- ScMgRh2 (P4/mmm): DFT-r2SCAN volume-normalized absorption cross section of a small nanosphere in water (400–700 nm) 20 μm²/μm³, volume-normalized absorption cross section of a small nanosphere in water (700–1350 nm) 7.0 μm²/μm³
- orthorhombic Nb6Mo5Ru intermetallic (Immm): DFT-r2SCAN volume-normalized absorption cross section of a small nanosphere in water (400–700 nm) 11 μm²/μm³, volume-normalized absorption cross section of a small nanosphere in water (700–1350 nm) 3.9 μm²/μm³